LaRhCuGaSn (P4/nmm) by r²SCAN → E_form -0.7 eV atom⁻¹
PdZn5 intermetallic (Cmmm) by r²SCAN → Im ε_inter at ħω = 3 eV 9.8, Im ε_inter at ħω = 5 eV 5.8